Calculated properties

crystal; symmetry; system; functional; remark; result
heavily doped InP (F-43m) with 3.12% substitution of In by Sn ([Sn] = 6.1×10²⁰ cm⁻³); -; periodically repeated neutral impurity, at the pure host's r2SCAN+rVV10 lattice constants, SOC not included; LAK on r²SCAN geometries; "not checked against measurements; its carriers are neither clearly free nor bound"; "magnetic moment per dopant atom 0.59 μ_B; μ(Sn) 0.10 μ_B; magnetic moment on the nearest neighbors of Sn 0.18 μ_B"
layer of PhEt(ads) on Ru(10-15); -; 1.69 nm² cell, PhEt: ethylbenzene; rev-vdW-DF2; "at best metastable in rev-vdW-DF2; a forced packing, past saturation"; "work function for an areal density of 3.0 adsorbates per nm² 3.34 eV; Δq_Bader per adsorbate (mean, negative for electron gain) at 3.0 nm⁻² -0.38 e"
gaseous AlFCl⁻; -; singlet, anion of: chlorofluoroaluminium; ωB97X-D3(BJ); -; "Al–F distance 1.724 Å; Al–Cl distance 2.303 Å; θ(Cl–Al–F) 99 °"
decomposition of adsorbed Al(N(CH3)2)2(Me-amd) to adsorbed Al(N(CH3)2)(Me-amd) and N(CH3)2 on the (110) surface of NiAl terminated by aluminum and nickel; -; Me-amd: N,N'-dimethylacetamidinate; harmonic transition-state theory on optB88-vdW//rev-vdW-DF2; the same calculation in rev-vdW-DF2 missed its lab check on barriers; "log10(k_f/s⁻¹) at 200 °C 11.7; log10(k_f/s⁻¹) at 300 °C 12.3; log10(k_f/s⁻¹) at 400 °C 12.7; lg(k_rev/s⁻¹) at 300 °C, site-normalised, unit coverages 8.5; log10 of the reactive sticking coefficient at 300 °C 0.0"
GaAuLi2; F-43m, No. 216; r2SCAN-optimized geometry; PBEsol + Boltzmann transport with a constant mean free path; the same calculation in r2SCAN missed its lab check; weak-field ordinary Hall coefficient at 295 K 0.540 ×10⁻¹⁰ m³/C
amorphous HfO2 with 6.7 OH/nm²; -; "reaction [C2H5S]* + HfCl4 → Cl* + [C2H5S]HfCl3 at a full inhibitor layer of ethanethiol (bound by EtSH + OH* → C2H5S* + H2O; 3.3 per nm²), less one molecule per cell,, 1.19 nm² periodic slab, gas held at 10 Pa"; transition-state theory on rev-vdW-DF2//r²SCAN+rVV10; "not checked against measurements; from a constrained structure, not a true saddle; one patch of a glass that a learned potential made; the true top may be higher; with estimated vibrations"; "activation energy for reaction out of the adsorbed state from the Arrhenius equation at 250 °C 0.97 eV; log k (base 10, k in s⁻¹) for the surface reaction from the adsorbed state at 250 °C 3.8; log10 of the probability of reaction per gas-surface collision at 250 °C -0.1"
gas-phase reaction AlMe2(OiPr) + NH3 → AlMe2(NH2) + iPrOH; -; -; ωB97M(2)//PBE0-D3(BJ); "not checked against measurements; the saddle lies below the separated products; the reactants first form a complex; the barrier from the reactants' complex may be much higher"; enthalpy of activation at 298 K (one step, relative to separated reactants) -23.1 kJ mol⁻¹
Ta(CH3O)(NH)*-to-Ta(CH3OH)N* step on an ε-TaN(10-11) slab terminated by N atoms; -; -; harmonic transition-state theory on optB88-vdW//rev-vdW-DF2; the same calculation in rev-vdW-DF2 missed its lab check on barriers; "log10(k_f/s⁻¹) at 200 °C -8.6; log10(k_f/s⁻¹) at 300 °C -5.0; log10(k_f/s⁻¹) at 400 °C -2.4; log10 k_b(300 °C) in s⁻¹, backward reaction 6.9"
zinc- and tantalum-codoped wurtzite GaN, with 16.7% and 8.33% of cation sites occupied, respectively; -; zero stress, one Ga36Zn8Ta4N48 special quasirandom structure (SQS), single-domain; DFT-LDA; the same calculation in r2SCAN+rVV10 missed its lab check; "piezoelectric coefficient d33 3.9 pm/V; piezoelectric coefficient d31 -1.8 pm/V; piezoelectric coefficient d15 -3.2 pm/V; thin-film piezoelectric coefficient d33,f along c, substrate-clamped 2.74 pm/V"
W2C; P-31m, No. 162; Ni diffusing by the vacancy mechanism, substitutional on the W site, paired with V_W; optB86b-vdW on r²SCAN geometries; not checked against measurements; binding energy of the solute–vacancy pair (positive values mean binding) 0.21 eV
loss of the CH3CH(CH2)NC(CH3)NCH(CH3)CH3 ligand from Co(CH3CH(CH2)NC(CH3)NCH(CH3)CH3)* to the Co(0001) surface, leaving Co*; -; -; harmonic transition-state theory on r²SCAN+rVV10//rev-vdW-DF2; "the same calculation in rev-vdW-DF2 missed its lab check on barriers; its magnetic state may differ from rev-vdW-DF2's"; "log10(k_f/s⁻¹) at 200 °C 2.5; log10(k_f/s⁻¹) at 300 °C 4.2; log10(k_f/s⁻¹) at 400 °C 5.4; lg(k_rev/s⁻¹) at 300 °C, site-normalised, unit coverages 4.4"
gas-phase reaction SiH3(OSiMe3) → SiH3 + OSiMe3; -; -; PBE0-D3(BJ); not checked against measurements; "BDE_298 508.5 kJ mol⁻¹; entropy change of the reaction at 298 K and 1 bar 159 J/(mol K)"
an isolated pair of neutral Na and Cs atoms; -; lowest electronic state found, head-on collision, by centre-of-mass energy; scalar-relativistic ωB97M-V; not checked against measurements; minimum approach distance at an energy of 1000 eV 0.526 Å
formation of Mo(NH2O)(OH)I2 from MoO2I2 and NH3 via gas-phase addition; -; -; ωB97X-D3(BJ); -; "Hirshfeld charge on Mo in the product 0.57 e; Hirshfeld charge on N in the product -0.10 e"
gaseous Mo(Me-amd)⁺; -; quintet, cation of: (N,N'-dimethylacetamidinato)molybdenum; ωB97X-D3(BJ); -; "Hirshfeld atomic charge of Mo 0.80 e; Hirshfeld charge on the N,N'-dimethylacetamidinato ligand 0.20 e; Hirshfeld atomic spin population of molybdenum 3.74; Hirshfeld spin population on the N,N'-dimethylacetamidinato ligand 0.27"
the gas-phase dissociative ionization e⁻ + RhCp(CO)(py) → RhCp(CO)⁺ + pyridine + 2 e⁻; -; py: pyridine; r²SCAN-D4//ωB97X-D3(BJ); not checked against measurements; 0 K thermochemical threshold energy 8.44 eV
gas-phase reaction SiBr3CH3 → SiBr2CH3 + Br; -; -; PBE0-D3(BJ); not checked against measurements; "enthalpy of reaction at 298 K 374.8 kJ mol⁻¹; Δ_rS(298 K, 1 bar) 150 J/(mol K)"
amorphous SiO2 with 4.1 OH per nm², carrying the product of O-H* + Ru(PhEt)(Et-chd) → O-Ru(PhEt)(Et-chd·H)*; -; H2 adsorbed, 1.45 nm² cell; optB88-vdW//r²SCAN+rVV10; "not checked against measurements; one patch of a glass that a learned potential made; the precursor's own reaction is doubtful; the slab has a lower form"; adsorption energy of the intact molecule, negative when bound -0.11 eV
NbSi2; P6_222, No. 180; random substitution of niobium by silicon, 3.2 defects per 100 lattice sites, i.e. 10% of the Nb sublattice; r²SCAN on PBEsol geometries; many defects may have changed form on relaxing; "approximate Nb share of the projected DOS at the Fermi level 80 %; approximate Si share of the projected DOS at the Fermi level 20 %"
am-InGaZnO4; -; "Zn atom (bonded to 4 O; 3.78 Å from the defect) at an O vacancy (charge +2; the missing O was bonded to 1 Ga and 3 Zn; nearest metals Zn at 2.1 Å, Zn at 2.6 Å, Zn at 2.7 Å, Ga at 2.9 Å and In at 3.5 Å)"; r2SCAN meta-GGA; "not checked against measurements; a learned potential made the glass; without the cell's charged background, about 0.2 eV higher per unit of positive charge; with the core hole its sign may differ"; "initial-state chemical shift of the Zn 1s binding energy from its mean in the defect-free film 0.53 eV; Zn 1s binding energy shift in the initial-state approximation, relative to the same atom without the defect 0.09 eV"
clean Si(100) surface with the p(2×2) buckled-dimer reconstruction; -; one impact of a neutral 5 eV H atom, incidence along the surface normal, impact parameter 1.79 Å with respect to first-layer Si and 0.84 Å with respect to Si at 1.4 Å depth, surface temperature 0 K, depth counted downward from the top host atom; r²SCAN molecular dynamics; "the total energy wasn't well conserved; one trajectory, not a mean"; projectile kinetic energy E_k at time 104.1 fs 2.39 eV
an isolated pair of neutral N and Ga atoms; -; lowest electronic state found, head-on collision, by centre-of-mass energy; scalar-relativistic Hartree-Fock; not checked against measurements; minimum approach distance at an energy of 3000 eV 0.2354 Å
inward migration of C at the IrSi(011) surface with Si termination; -; axes b < a < c, 1.3 C atoms/nm², from its most stable site up to 2.15 Å deep to that 2.15 to 4.3 Å deep; rev-vdW-DF2 + harmonic transition-state theory; "not checked against measurements; a whole plane shifted sideways, so it may depend on the slab's size"; "lg(k/s⁻¹) at 200 °C -2.6; lg(k/s⁻¹) at 300 °C 0.1; lg(k/s⁻¹) at 400 °C 2.0"
MoSe2 multilayer with 3 layers ordered AbA, CaC, AbA from bottom to top; -; bottom-up stacking notation, uppercase anions, clamped-ion calculation with symmetric dual-gate doping and 300 K carriers, vacuum potentials extrapolated to the plane halfway between the outermost atoms and taken as top minus bottom; rev-vdW-DF2 with spin-orbit coupling; the same calculation in r2SCAN+rVV10 missed its lab check; electrostatic potential step Δφ at a 2D electron density of 3×10¹³ cm⁻² 0.0 mV